Calculated properties

* bare cubic TaN(100), distorted, C atom (bonded to 2 O and C, and to Ta of the surface) of intact adsorbed CF3COOH, coverage 0.65 per nm²: RPBE ΔSCF on r²SCAN+rVV10 geometries (remark: its lab check passed, but had no case like this; the thin slab distorts; the surface is metastable, as it has a lower form; the slab is probably too thin, so it may be 0.4 eV off) C 1s binding energy (referenced to the Fermi level, calibrated to one measured line) 286.79 eV
* HCOOH(a) → HCOO(a) + H(a) on Ru(0001) precovered with 1.3 1,5-COD/nm², 1.59 nm² cell, cod: 1,5-cyclooctadiene: harmonic transition-state theory on optB88-vdW//rev-vdW-DF2 (remark: the same calculation in rev-vdW-DF2 missed its lab check on clean surfaces' barriers; any barrier to entering the layer is left out) log10 of the reactive uptake coefficient at 300 °C, excluding site blocking by the layer 0.0
* bare bixbyite In2O3(111), B atom (in BCl2; bonded to 2 Cl, and to O of the surface) of reacted BCl3 (split into BCl2 (on O) and Cl (on In)), coverage 0.56 per nm²: HSE06 ΔSCF on r²SCAN+rVV10 geometries (remark: its lab check passed, but had no case like this; other products may be lower) B 1s core ionization energy (relative to the vacuum level of the surface with no adsorbate, calibrated using one experimental peak) 197.85 eV
* gaseous Ir(CO)3, name: tricarbonyliridium: G0W0@ωB97X-D3(BJ)//ωB97X-D3(BJ) (remark: not checked against measurements) binding energy of occupied level 7, counted from the highest, with levels of like energy grouped 15.0 eV, binding energy of occupied level 8, counted from the highest, with levels of like energy grouped 16.1 eV, binding energy of occupied level 9, counted from the highest, with levels of like energy grouped 16.4 eV, binding energy of occupied level 10, counted from the highest, with levels of like energy grouped 16.7 eV, binding energy of occupied level 11, counted from the highest, with levels of like energy grouped 17.4 eV, binding energy of occupied level 12, counted from the highest, with levels of like energy grouped 19.3 eV
* step Ir(cyclo-CH₂CHCHCHCHCH)(EtCp)* → Ir(EtCp)* + cyclo-CH₂CHCHCHCHCH* on Ir(100): harmonic transition-state theory on RPBE//rev-vdW-DF2 log10 of the reverse rate coefficient in s⁻¹ per surface site at 300 °C, for unit coverages of the reacting species -11.2
* Cl/NH-terminated β-Si₃N₄(0001) (6.0 Cl/nm², 6.0 NH/nm²), etch step (*N)2SiCl2 + HCl(g) → (*N)SiCl3 + *NH (HCl breaking the Si-N back bond; once the site has reacted with 1 HCl; the site also has a dative bond to *NH2), simulation box with 1.50 nm² in-plane area: HSE06-D3(BJ)//r²SCAN+rVV10 with a ωB97M-V cluster correction (remark: not checked against measurements) initial-state adsorption energy Ead (negative for binding) -0.11 eV
* otherwise hydrogen-covered silicon (001)-(2×1) surface, reaction I* + H* → HI(g) (recombinative desorption) at the two atoms of one dimer (Si-I and Ge-H), slab model with a 2.36 nm² lateral cell: r²SCAN+rVV10 (remark: not checked against measurements) ΔE to the non-interacting products (reaction energy) 2.81 eV, E_rxn, adsorbed final state, no desorption 2.34 eV, energy required to desorb the gaseous product 0.47 eV
* H at an interstitial site in amorphous In-Ga-Mg oxide (In:Ga:Mg = 1:1:1 at. ratio), 154-atom model no. 3, EF = E_CBM, chemical potential from ½H₂: HSE06 (remark: a learned potential made the glass; not checked against measurements; includes a lasting rearrangement of the glass) formation energy E_f at the most favorable site for OH with two neighboring trapped electrons at charge -1 -0.15 eV
* α-cristobalite SiO₂(101) slab bearing 4.9 single silanols (≡Si-OH) per square nanometer of surface, band of the antisymmetric N-H stretch of NH2 bonded to Hf (one mode per cell) at the reacting site after the step O-HfBr3* + NH3 → O-HfBr2(NH2)* + HBr (earlier: HfBr4 binds at O-H and loses Br as HBr), computational cell 1.6 nm² in area: rev-vdW-DF2 (remark: not checked against measurements; the product may have lower forms) absolute IR intensity A per cell (E-field perpendicular to the surface) 7.8 km/mol
* Ni₂Al₃ [P3̄m1, no. 164], Sc impurity, Δμi ≤ 0 and vacancy E_f ≥ 0 as the only bounds on the rich limits, no limits from other compounds: optB86b-vdW on r²SCAN geometries (remark: the same calculation in r2SCAN missed its lab check; may not be converged with the cell's size; this route is in doubt) activation energy for Ni-vacancy-mediated diffusion at equilibrium under Ni-rich conditions, referenced to the most stable site 6.42 eV, equilibrium activation energy for diffusion by the Ni vacancy mechanism, relative to its most stable site (Al-rich limit) 2.31 eV
* Pd2Al3 [P-3m1], free-standing 1.9 nm thick (10-10) film, 16 atomic layers, both faces Al-terminated: RPBE on rescaled r²SCAN geometries (remark: not checked against measurements) formation energy per atom relative to the bulk compound at 0 K (chemical potential of excess atoms taken from aluminum metal) 0.130 eV per atom, surface energy per nominal area at 0 K (excess atoms referenced to Al metal) 1.21 J m-2
* GaAs (gallium arsenide) [F4̄3m, no. 216], Cu in an interstitial site at the Ga core of the perfect 60° dislocation, Burgers vector 1/2⟨110⟩, line along ⟨110⟩, glide plane (111), core structure: glide set, with a 5/7 ring and a single period, one defect per 16.0 Å of line: r2SCAN nearest-neighbour distance of Cu in the bulk, charge state +1 2.50 angstrom, net charge on the copper atom from Löwdin population analysis, for the bulk defect with total charge +1 0.84 e
* amorphous Ga-Zn oxide (Ga:Zn = 1:5), Zn atom (bonded to 4 O; 3.81 Å from the defect) at an O vacancy (charge 0; the missing O was bonded to 1 Ga and 2 Zn; nearest metals Ga at 1.5 Å, Zn at 1.5 Å, Zn at 2.2 Å, Zn at 3.2 Å and Zn at 3.6 Å): LAK on r²SCAN geometries (remark: such values missed their lab check; a learned potential made the glass) ⁶⁷Zn C_Q 28.3 MHz
* vapor-phase protolysis WOF₄ + CH₃C(O)OH -> WO(CH₃C(O)O)F₃ + HF: PBE0-D3(BJ)//ωB97X-D3(BJ) (remark: the same calculation in ωB97M-V missed its lab check on transition metals' reaction enthalpies) enthalpy change of the reaction at 298 K 5.2 kJ mol⁻¹
* orthorhombic (Pca2_1) Hf₀.₅Zr₀.₅O₂(001) ferroelectric capacitor with Ti-terminated TiN(111) electrodes at zero bias, film of 8 cation layers, ordered alloy, rock-salt TiN strained to the film lattice, abrupt monodomain model, polarization zero in cubic fluorite, O deficit of 1/2 per outermost cation at the top interface, polarization pointing away from the top interface: r²SCAN+rVV10 (remark: not checked against measurements; the film became distorted at an interface) Ez in the film (+z along the out-of-plane polarization) -4.0 MV/cm
* an O vacancy near the interface of nitrided SiO2 on the polar faces of 4H-SiC, 0.6 Å into the amorphous SiO2 from interface 2, the C face, (000-1), of 4H-SiC against nitrided SiO2, total charge +1, reaction: among the atoms of Si-H-C, a step that breaks C-H and forms C-Si and O-H: HISS + transition-state theory with a kT/h prefactor (remark: one path at one site in one model; a more direct path may be much lower; the products have a lower arrangement; not checked against measurements) zero-point-corrected log10 of the reverse reaction rate in s⁻¹ at 125 °C -11.6, zero-point-corrected log10 of the reverse reaction rate in s⁻¹ at 400 °C -1.3
* m-zirconia, (Si(Zr)–C(O)) defect complex, charge +1, spin 1/2, on the O site with 4 Zr at a mean 2.21 Å, about C1 symmetry, nucleus: O with 3 Zr at 2.07 to 2.14 Å, 2.74 Å from the atom with the most spin: HSE06 (remark: this charge is never the stable one) ¹⁷O principal hyperfine coupling constant (smallest in magnitude) -10.6 MHz, ¹⁷O principal hyperfine coupling constant (middle by magnitude) -10.8 MHz, largest-magnitude principal value of the ¹⁷O hyperfine tensor -20.9 MHz, core-polarization contribution to the ¹⁷O isotropic hyperfine coupling constant 2.38 MHz
* amorphous indium-gallium oxide (1:5 In:Ga), O atom (bonded to 1 In and 2 Ga at 1.84 to 2.14 Å) (the lower in coupling of 2 such), no defects, quench #3: r2SCAN (remark: such values missed their lab check; a learned potential made the glass) ¹⁷O C_Q 4.52 MHz, electric field gradient asymmetry parameter 0.54
* N on O's site near the interface of SiO2 on Si(001), at a depth of 0.5 Å in amorphous SiO₂ from interface 2, 2-fold coordinated by Si: HISS (remark: one site in one model; includes a wider rearrangement of the stack; the same calculation in HSE06 missed its lab check) effective correlation energy U (negative for negative-U behavior), charge state 0 0.84 eV
* hydroxylated monoclinic HfO2(001), with 7.6 bridging OH per nm², one impact of a neutral 25 eV Ar atom, incident along the normal, aimed at a point 0.1 Å from the highest Hf atom, on a line that passes 1.83 Å from O at the top and 1.78 Å from O 0.3 Å below the top, slab at 0 K, at the moment of the greatest force on the projectile: r²SCAN+rVV10 on r²SCAN geometries (remark: not checked against measurements; one trajectory, not a mean) potential energy relative to the slab at rest and the projectile at infinity 19.32 eV
* all-amorphous Al₂O₃-on-In₃GaZn₂O₈ stack, Zn atom (bonded to 4 O at 1.92 to 2.20 Å; 2.9 Å from the defect's centre; 1.8 Å into the amorphous In3GaZn2O8 from the interface) at an In vacancy with added H (charge 0; 1.7 Å into the amorphous In3GaZn2O8 from the interface) in a stack: HSE06 (remark: one small model of the interface) IAO atomic charge of zinc in the electronic ground state 1.52 e
* Cp adsorbed on Co/Si-terminated CoSi(100) precovered with 15.4 Si per nm², slab area 1.17 × 10⁻¹⁴ cm² per cell: rev-vdW-DF2 nearest surface Si distance from adsorbate C 1.94 angstrom, r_max(C–C), adsorbate-internal bonds 1.57 angstrom
* a-SiO₂/1L-MoS₂ heterostructure, Mo atom (bonded to 1 F at 2.20 Å and 5 S at 2.37 to 2.39 Å; bonded to the added F; 3.1 Å into the monolayer MoS2 from the other interface) at an S vacancy with added 2 F (charge 0; 0.8 Å into the monolayer MoS2 from the interface) in a stack: r²SCAN ΔSCF on HSE06+D3(BJ) geometries (remark: atoms' shifts narrowly missed their lab check; one small model of the interface) Mo 3d core-level shift relative to the same atom in the defect-free structure 0.37 eV
* Re (rhenium) [P6₃/mmc, no. 194], interstitial C diffusion, at the top of the highest barrier on the 3D diffusion pathway, 4 Re neighboring C: r2SCAN C Bader charge -1.04 e, V_Bader(C) 7.7 Å³
* one P atom on free-standing monolayer h-BN, six-atom hole of one ring: r²SCAN+rVV10 (remark: barely checked against measurements) atomic binding energy at the strongest binding site (free-atom reference, exothermic positive) 5.53 eV, change in adsorption energy from the pristine sheet to the deepest site, negative if more strongly bound -5.39 eV
* Si (silicon) [Fd3̄m, no. 227], Mo_Si at the 60° perfect dislocation, Burgers vector 1/2⟨110⟩, line along ⟨110⟩, glide plane (111), core structure: glide set, with a 5/7 ring and its core atoms paired along the line, one defect per 15.4 Å of line: r2SCAN Mo nearest-neighbour distance at the dislocation core (q = 0) 2.42 angstrom, Loewdin partial charge of the molybdenum atom at the dislocation core, for overall defect charge 0 0.22 e, Hirshfeld-projected atomic moment of molybdenum at the dislocation core for defect charge 0 0.07 μ_B, distance r from the core center, most stable site, charge state 0 1.7 angstrom, excess Voronoi cell volume in the defect-free core at its preferred segregation site (charge state 0) 2.6 %
* Cl occupying Si sites at the (101) twin plane in C54 TiSi₂, coverage of 1.24 solute atoms per nm², with c the longest axis and a the shortest: r²SCAN + Landauer transport (remark: this method missed its lab check on pure metals' clean boundaries; the solute hardly binds there; the solute's site lies off the boundary plane; may not be converged) ΔRA relative to the clean boundary 0.144 fΩ m², resistance-area product 1.13 fΩ m², mean electron reflectivity 42.0 %, Landauer–Büttiker conductance per unit area 0.3730 ×10¹⁵ S/m²
* amorphous multicomponent oxide with In, Ga and Zn cations in a mole ratio of 1:1:2, H atom (neighbours Zn at 1.61 Å (which has 3 O), Ga at 1.72 Å (4 O); nearest O at 2.29 and 2.53 Å) at an O vacancy holding one H (charge -1; as H on metal; the missing O was bonded to 1 In, 1 Ga and 2 Zn; nearest metals In at 1.6 Å, Ga at 1.6 Å, Zn at 2.5 Å, Ga at 2.9 Å and Zn at 2.9 Å): r2SCAN (remark: such values missed their lab check, which had only other elements; a learned potential made the glass; metals trap two of the electrons, and in HSE06 such forms are almost never as stable as charge +1) ²H quadrupole coupling constant C_Q 0.066 MHz, electric field gradient asymmetry parameter 0.62
* the reaction CH2CH* → C2H2* + H* on Al/Ru-terminated RuAl(110): optB88-vdW//rev-vdW-DF2 (remark: the same calculation in rev-vdW-DF2 missed its lab check; the saddle is mainly another motion than the bond's breaking) activation energy from the adsorbed reactant 0.47 eV
* Ag (silver) [Fm3̄m, no. 225], suspended (111)-oriented film, 1.19 nm in thickness,, thickness: 5 atomic layers, adsorbate: H (ordered, top side only), coverage: 6.9 atoms/nm²: r2SCAN (remark: the adsorbed layer is unstable against desorbing as molecules) electronic density of states D(EF) per atom of the conducting material 0.277 states/(eV atom)
* amorphous multicomponent oxide with In, Ga and Zn cations in a mole ratio of 1:4:1, Zn atom (bonded to 4 O; 3.71 Å from the defect) at an O vacancy (charge 0; the missing O was bonded to 1 In, 1 Ga and 1 Zn; nearest metals In at 2.3 Å, Zn at 2.3 Å, Ga at 2.6 Å, Ga at 2.6 Å and Zn at 3.2 Å): LAK on r²SCAN geometries (remark: such values missed their lab check; a learned potential made the glass; it may ionize in a larger cell; includes a lasting rearrangement of the glass; the sign means little, as η is near 1) ⁶⁷Zn C_Q 23.2 MHz
* [VO(C₄H₄O₆)(OH)(H₂O)₂] dissolved in water, distorted octahedral, singlet, ligand bound by 1 alcohol O and 1 carboxyl O, protonated at alcohol O and carboxyl O; ligand, in any protonation state: L-tartrate: B3LYP-D4/C-PCM with no outer waters V–O bond length to the ligand's alcohol group 1.806 angstrom, bond length r(V–O) to the ligand's carboxyl group 1.989 angstrom, V–O bond length for the oxo ligand 1.575 angstrom, V–O(hydroxide) bond distance 1.789 angstrom, d_min(V–OH2) 2.094 angstrom, longest V–water bond distance 2.506 angstrom